DFT results

ferroelectric LiNbO₃ by PBE → mean electronic dielectric constant ε_∞ 5.270, directionally averaged long-wavelength refractive index 2.296, double refraction (n_e − n_o) -0.063; vs experiment: electronic permittivity 4.5 (single crystal, at 1060 nm, square of refractive index at 1.06 um), refractive index 2.286 (single crystal, n0), size of the birefringence 0.086 (single crystal, at 633 nm)
rhombohedral LaAlO₃, Zr_La defect, 1 in 8 by r2SCAN → net magnetic moment of the simulation cell (spin only) 1 μ_B, largest atomic spin magnetic moment 0.369 μ_B